Crystal	Symmetry	System	Theory	Calculated energy band gap [eV]
InAlPSb	P3m1	(11-20) surface, 8.5 Å film	HSE06	1.69
IrCoCuAl	-	(110)-cut slab, about 8 Å thick, with Ru for the outermost Al	HSE06	0.00